Simulation summary

r2SCAN gives cubic ZnReHf2 in Fm-3m a density of 14.29 g/cm³, an energy above competing phases of 53 meV/atom, a cohesive energy of 5.77 eV/atom and a states at Fermi level of 0.44 per eV per atom.